{"formula": "Mg2ZnS3", "sg": "Cc, No. 9", "xc": "r2SCAN", "electron density of states mass [m_e]": 0.26, "effective density of conduction states at 300 K [per cm³]": 3.3e+18, "distance to the next conduction band [eV]": 1.09, "hole mass [m_e]": 1.3, "hole density of states mass [m_e]": 3.3, "effective density of valence states at 300 K [per cm³]": 1.5e+20}
{"formula": "RbPuBrCl3", "sg": "C2/m, No. 12", "xc": "r²SCAN+rVV10", "electron density of states mass [m_e]": 5.4, "effective density of conduction states at 300 K [per cm³]": 3.1e+20, "distance to the next conduction band of its spin [eV]": 0.08, "distance to the conduction bottom of the other spin [eV]": 1.64, "hole density of states mass [m_e]": 28, "effective density of valence states at 300 K [per cm³]": 3.7e+21}
{"formula": "FrAuBr2Cl", "sg": "I4/mmm, No. 139", "xc": "r²SCAN+rVV10", "electron density of states mass [m_e]": 1.5, "effective density of conduction states at 300 K [per cm³]": 4.6e+19, "distance to the next conduction band [eV]": 2.71, "hole mass [m_e]": 0.19, "hole density of states mass [m_e]": 0.83, "effective density of valence states at 300 K [per cm³]": 1.9e+19}
{"formula": "C10H8Cl2CoN2", "sg": "P-1, No. 2", "xc": "r²SCAN+rVV10", "electron density of states mass [m_e]": 6.0, "effective density of conduction states at 300 K [per cm³]": 3.7e+20, "distance to the next conduction band of its spin [eV]": 0.01, "distance to the conduction bottom of the other spin [eV]": 0.14, "hole mass [m_e]": 39, "hole density of states mass [m_e]": 13}
{"formula": "Li5SbO4", "sg": "P21/m, No. 11", "xc": "r2SCAN", "electron density of states mass [m_e]": 1.2, "effective density of conduction states at 300 K [per cm³]": 3.3e+19, "distance to the next conduction band [eV]": 0.60, "hole mass [m_e]": 2.3, "hole density of states mass [m_e]": 3.7, "effective density of valence states at 300 K [per cm³]": 1.8e+20}
{"formula": "In3AsSe3", "sg": "Cm", "xc": "r²SCAN+rVV10", "electron density of states mass [m_e]": 0.10, "effective density of conduction states at 300 K [per cm³]": 8.5e+17, "distance to the next conduction band [eV]": 0.98, "hole mass [m_e]": 0.85, "hole density of states mass [m_e]": 2.7, "effective density of valence states at 300 K [per cm³]": 1.1e+20}
{"formula": "Li6Ti2O7", "sg": "P-1, No. 2", "xc": "r2SCAN", "electron density of states mass [m_e]": 5.9, "effective density of conduction states at 300 K [per cm³]": 3.6e+20, "distance to the next conduction band [eV]": 0.24, "hole mass [m_e]": 2.3, "hole density of states mass [m_e]": 5.1, "effective density of valence states at 300 K [per cm³]": 2.9e+20}
{"formula": "GdTbO2Se", "sg": "P3m1", "xc": "r2SCAN", "electron density of states mass [m_e]": 1.4, "effective density of conduction states at 300 K [per cm³]": 4e+19, "distance to the next conduction band of its spin [eV]": 0.00, "hole mass [m_e]": 0.84, "hole density of states mass [m_e]": 2.0, "effective density of valence states at 300 K [per cm³]": 7.3e+19}